ordered In0.25Ga0.75P0.25As0.75 (R3m, #160), +2% axial strain in the [1-100] direction
functional: HSE
theoretical lowest direct band-gap energy E_dir: 0.745 eV

LiAlI4 (I-4, #82)
functional: N12
remark: doubtful: it relaxed to a cell whose proportions differ from the given one's by over 8%
average volume per atom: 46.6 Å³/atom

ordered BeSn0.5Ge0.5PAs (C2, #5)
functional: TPSS
remark: doubtful: it includes the strain energy of another functional's geometry
formation energy per atom: -0.22 eV atom⁻¹

NaPbIrH6 (P3m1, #156)
functional: GGA-PBEsol
average volume per atom: 11.2 Å³/atom

Cu2GeS3 (Imm2, #44), -0.75% axial strain in the [010] direction
functional: MACE-MPA-0 (machine-learned potential)
remark: without LO-TO splitting
highest Γ-point phonon frequency: 357 cm⁻¹

RbNiH (Cmcm)
functional: PBEsol+SOC
magnetization M: 0.03 μB per atom

NaAgCdSnS4 (I-4, #82)
functional: BLYP
remark: doubtful
mh* (harmonic average over directions): 1.577 m₀

Lu2AsBi (R-3m, #166), +1.2% isotropic strain within the (0001) plane
functional: HSE
remark: without LO-TO splitting
highest Γ-point phonon frequency: 159 cm⁻¹

Be4SO3 (Amm2, #38), +1% isotropic strain within the (001) plane
functional: SevenNet-0 (machine-learned potential)
average volume per atom: 9.0 Å³/atom

Nb2C (P-3m1, #164), -1.2% axial strain in the [0001] direction
functional: rSCAN
near-Fermi-level density of states (DOS, window half-width ≈ 0.2 eV): 0.370 states/eV per atom
average band velocity magnitude at EF: 3.312 10⁵ m/s
elastic strain energy: 2.561 meV/atom
uniaxial stress (tension positive): -4.817 GPa

V3MoSi2 (Fmm2, #42), in the unit cell of Ta3MoSi2
functional: vdW-DF3-opt2
near-Fermi-level density of states (DOS, window half-width ≈ 0.2 eV): 1.257 states/eV per atom

Mg6NiPtPd4 (I4/mmm, #139), +0.8% axial strain in the [001] direction
functional: GGA-PBEsol
near-Fermi-level density of states (DOS, window half-width ≈ 0.4 eV): 0.295 states/eV per atom
elastic strain energy: 0.196 meV/atom
uniaxial stress (tension positive): 0.546 GPa

ReRh2 (Cmcm, #63), -2% isotropic strain within the (010) plane
functional: HSE
near-Fermi-level density of states (DOS, window half-width ≈ 0.2 eV): 0.429 states/eV per atom
elastic strain energy: 25.97 meV/atom
mean biaxial stress (tension positive): -15.83 GPa

α-NbPd3, [110], [001] shear strain component = +3.6%
functional: revTPSS
near-Fermi-level density of states (DOS, window half-width ≈ 0.2 eV): 0.465 states/eV per atom
average band velocity magnitude at EF: 4.554 10⁵ m/s

Ca2Mn4N2AsP (Amm2, #38)
functional: LDA
remark: not the ground state
magnetization M: 0.47 μB per atom

Ti3MoAl4 (C2/m, #12)
functional: HSE
theoretical band gap Eg: 0.00 eV